Computed values

We ran r²SCAN with semicore states on an In atom (bonded to 5 O at 2.07 to 2.18 Å) in In-Zn-O in the amorphous phase (In:Zn at. ratio 1:3) (defect-free, melt-quenched sample 4) (remark: such values missed their lab check, which had only other elements; a learned potential made the glass) and found that its ¹¹⁵In quadrupole coupling C_Q (eQV_zz/h) is 313 MHz.
We ran PBEsol (partly with r²SCAN force constants) + T-matrix and Boltzmann transport on Sr_Si in zinc blende silicon carbide (defect charge +2, spin moment 2 μB, concentration 1·10²⁰ cm⁻³, RTA solution at T = 300 K, neglecting scattering by free electrons and holes) (remark: the same calculation in r2SCAN missed its lab check on dopants that give free carriers; the defect's scattering is probably a little low; leaves out scattering by the defect's spin or reorientation; may not be converged in the phonon mesh; from a small supercell, whose images affect the defect strongly) and found that its phonon frequency at 50% cumulative lattice thermal conductivity is 6.4 THz and its MFP below which phonons contribute 50% of the lattice thermal conductivity is 91 nm.
When the reaction Al(CH3)3(g) → Al(CH3)2* + CH3* (dissociative adsorption; Al(CH3)2 goes to the P atom and CH3 to the Ga atom) at two bonded surface atoms (bare Ga and bare P) on clean GaP(110) surface (simulation cell of area 1.25 nm²) is calculated with transition-state theory on rev-vdW-DF2//r²SCAN+rVV10 (remark: r2SCAN+rVV10 missed its lab check on barriers), the lg(k/s⁻¹) for passage over the barrier from the adsorbed state at 400 °C is 12.1, the lg(k/s⁻¹) for passage over the barrier from the adsorbed state at 550 °C is 12.2 and the lg(k/s⁻¹) for passage over the barrier from the adsorbed state at 700 °C is 12.3.
When W(CO)6 on free-standing graphene (intact molecule, surface coverage 0.77 nm^-2) is calculated with r²SCAN+rVV10 (remark: not checked against measurements), the energy of adsorption, negative when adsorption is favorable is -0.41 eV.
We ran hybrid DFT (HSE06) on P21/c HfO2 co-doped with 12.5% La and 6.25% Ce on the cation sublattice, charge-compensated by vacancies on 3.12% of O sites (fully relaxed, single Hf26La4Ce2O62 SQS) (remark: not checked against measurements) and found that its computed energy gap (counting any defect levels) is 3.75 eV.
We ran rev-vdW-DF2 on CHCCHCCCHCO adsorbed on the Ru(10-11) surface and found that its closest C(ads)–Ru(surf) contact is 2.03 Å, its closest O(ads)–Ru(surf) contact is 2.09 Å, its maximum C-C bond length within the adsorbate is 1.45 Å and its adsorbate C–O bond length is 1.31 Å.
When a MoS2/WS2/MoS2 sandwich structure in the AbA/BcB/CaC configuration (bottom/middle/top) (stacking written from the bottom layer up, anion sites capitalized, lattice mismatch fully accommodated by strain) is calculated with optB86b-vdW (remark: not checked against measurements), the vertical distance between the adjacent surface atomic planes of layers 1 and 2, counted from the bottom is 3.056 Å and the vertical distance between the adjacent surface atomic planes of layers 2 and 3, counted from the bottom is 3.053 Å.
We ran rev-vdW-DF2 on HCl adsorbed on bare Cu(100) (coverage 0.99 per nm², intact) (remark: the same calculation in r2SCAN+rVV10 missed its lab check; at best metastable, as a reacted form is lower in r2SCAN+rVV10) and found that its energy of adsorption, negative when adsorption is favorable is -0.21 eV.